{"formula": "Cr1 Ga2 Mo1 O6", "sg": "C2/c", "case": "at 300 K", "xc": "r2SCAN+U", "cubic anharmonic force as a percentage of the harmonic force at classical thermal displacements": 15, "percent of heat-carrying phonon scattering due to four-phonon processes": 3, "percentage contribution of tunneling to thermal conductivity": 1}
{"formula": "Ca1 Mn1 O6 Te1", "sg": "P312", "case": "at 600 K", "xc": "r2SCAN+U", "cubic anharmonic force as a percentage of the harmonic force at classical thermal displacements": 19, "percent of heat-carrying phonon scattering due to four-phonon processes": 7, "percentage contribution of tunneling to thermal conductivity": 5}
{"formula": "2H-CuAlO2", "case": "at 600 K", "xc": "r2SCAN meta-GGA", "cubic anharmonic force as a percentage of the harmonic force at classical thermal displacements": 20, "percent of heat-carrying phonon scattering due to four-phonon processes": 12, "percentage contribution of tunneling to thermal conductivity": 2}
{"formula": "Bi4 O11 Ta2", "sg": "P-1", "case": "at 300 K", "xc": "r2SCAN meta-GGA", "cubic anharmonic force as a percentage of the harmonic force at classical thermal displacements": 15, "percent of heat-carrying phonon scattering due to four-phonon processes": 16, "percentage contribution of tunneling to thermal conductivity": 51}